Simulation summary

Compound & Symmetry & Case & Method & Remark & Result \\
\hline
Pca2_1 Hf$_{0.5}$Zr$_{0.5}$O$_{2}$ (001) slab in vacuum (6 cation layers) & - & polar axis c, Hf and Zr in alternate planes, 1×2 cell, with 2 × (OH⁻ added on the positive face and H⁺ added on the negative face), doped with 1 Ti for Hf per 53 Å² cell, dopants in the outermost cation layer at the polarization's positive face & LDA on r2SCAN+rVV10 geometries & not checked against measurements; sensitive to the arrangement of H & change on doping in the vacuum-level step (polarization's positive face minus polarization's negative face) -0.09 eV \\
bare, unpassivated amorphous InGaZnO$_{4}$ & - & surface Zn atom (bonded to 3 O, and to N of the adsorbate; 1.5 Å below the adsorbate-free surface's top heavy atom) beside intact adsorbed Hf(NMe2)4, coverage = 0.86/nm2 & PBEsol ΔSCF on r2SCAN+rVV10 geometries & its lab check passed, but had no case like this; one small patch, and a learned potential made the glass; partly dissociated, with a bond stretched by over 18% & core-level Zn 2p3/2 binding-energy shift (relative to the substrate's own line) 0.29 eV \\
4-formula-unit SrTiO$_{3}$ perovskite supercell with 1 Hf substituted for Ti & - & (111) film at +2% biaxial strain, space group P1, pseudocubic axes a ≤ b ≤ c, single domain at 0 K and fixed strain & GGA-PBEsol & the same calculation in r2SCAN+rVV10 missed its lab check; for one orientation of the dopants; the cell is polar, so this may be a frozen ferroelectric's response; omits the quantum motion that keeps real SrTiO3 non-polar & permittivity between fields of ±1 MV/cm (normal to the film) 77.4; polarization induced by 1 MV/cm (normal to the film, in the stiffer sense) 6.41 μC/cm²; energy density stored at 1 MV/cm (normal to the film, in the stiffer sense) 3.19 J/cm³ \\
4H-carborundum & P6$_{3}$mc & lithium on the carbon site (Li$_{C}$), site 2a, first coordination shell 4 × Si, average site–Si distance 1.89 Å & r2SCAN with HSE06 band edges & the host's gap may be too narrow & transition level above valence band (+2/+1) 1.61 eV; transition level below conduction band (+2/+1) 1.53 eV \\
SiFBr⁻ + H dissociation channel of electron attachment to an isolated SiHFBr molecule & - & - & CCSD(T)//ωB97X-D3(BJ) & not checked against measurements & thermochemical threshold energy at 0 K 0.97 eV \\
RuCl3 + HCl abstraction channel of the gas-phase H + RuCl4 reaction & - & - & ωB97X-D3(BJ) & a ground state's spin is unsure & activation entropy at 298 K and 1 bar (from separated reactants, doublet path) -87.0 J/(mol K); zero-point contribution to the activation enthalpy (from separated reactants, doublet path) 16.3 kJ/mol \\
gas-phase dissociative electron attachment e⁻ + HfCl3(NHMe) → HfCl3⁻ + NHMe & - & - & CCSD(T)//ωB97X-D3(BJ) & not checked against measurements & thermochemical threshold energy at 0 K 2.99 eV \\
(010) 180° domain wall in orthorhombic Pca21 HfO$_{2}$ & - & same tetragonal pattern in both domains, no polar-layer offset, +3% strain along a and 0% along b, both perpendicular to the polarization & r2SCAN+rVV10 & not checked against measurements; the step's two ends differ & barrier for the whole wall to move one step (with oxygen staying in its cation tetrahedron) 103.6 mJ/m²; field that removes the barrier for the whole wall to move at 0 K (with oxygen staying in its cation tetrahedron) 5.4 MV/cm \\